First-principles data

We ran DFT (PBEsol) on Al7P4As3 (R3) and found that its ΔHf is -0.52 eV/atom.
We ran DFT (r2SCAN) on rhombohedral LuSc2AlN4 (R3m) and found that its ΔHf is -1.88 eV/atom.
We ran PET-OMat-S (machine-learned potential) on BaMg2AgAl (I4mm) and found that its ΔHf is -0.16 eV/atom.
We ran PBEsol+D3 on rhombohedral Mg3ZnSn2O8 (R-3m) (remark: doubtful: it includes the strain energy of another functional's geometry) and found that its ΔHf is -2.18 eV/atom.